{"compound": "Hf2ZrO6", "space_group": "P-3m1", "method": "DFT (PBE)", "computed Eg [eV]": 3.53}
{"compound": "Sn₂S₃Te", "space_group": "C2, #5", "method": "B3PW91", "computed minimum direct energy gap [eV]": 2.764}
{"compound": "CsRbZrCl₆", "space_group": "F-43m, #216", "method": "DFT (PBE)", "volume per atom [Å³/atom]": 33.1}
{"compound": "MgMn2Te3", "space_group": "P-3m1", "method": "RPBE", "remark": "doubtful: the gap is so narrow that the bands may be inverted", "electron effective mass [mₑ]": 0.65}
{"compound": "Ag₆InSn", "space_group": "Pmm2, #25", "system": "(100)-plane biaxial strain: +0.5%", "method": "DFT (PBE)", "DOS within ~0.2 eV of EF [states/eV per atom]": 0.317, "elastic strain energy [meV/atom]": 0.340, "average in-plane normal stress (+ tensile, − compressive) [GPa]": 0.546}
{"compound": "Sc₃LuN", "space_group": "Pm-3m, #221", "method": "DFT (PBEsol)", "volume per atom [Å³/atom]": 18.9}
{"compound": "Sn₅Si₃", "space_group": "P-43m, #215", "system": "lattice fixed to that of Sn₅Ge₃", "method": "MACE-MPA-0 (machine-learned potential)", "longitudinal acoustic velocity (polycrystalline average) [km s⁻¹]": 3.774, "shear sound speed (polycrystalline) [km s⁻¹]": 1.995, "Debye characteristic temperature from elastic data [K]": 212.7}
{"compound": "NaLiNb₂O₆", "space_group": "R3, #146", "system": "(11-20)-plane biaxial strain: +1.6%", "method": "revPBE", "electron effective mass [mₑ]": 1.09}
{"compound": "Si2GeSn", "space_group": "Pmm2", "method": "GFN1-xTB (tight binding)", "remark": "without LO-TO splitting", "highest optical phonon frequency at Γ [cm⁻¹]": 457}
{"compound": "FeInO3", "space_group": "R32", "method": "AM05", "largest local spin magnetic moment μ_spin [μB]": 3.785}
{"compound": "1T-NbSe2", "space_group": "P-3m1", "system": "-0.5% biaxial strain in the (0001) plane", "method": "GFN1-xTB (tight binding)", "remark": "without LO-TO splitting", "highest optical phonon frequency at Γ [cm⁻¹]": 278}
{"compound": "Fe9AuSn2", "space_group": "Cmmm", "method": "DFT (PBEsol)", "net magnetization [μB/atom]": 1.74}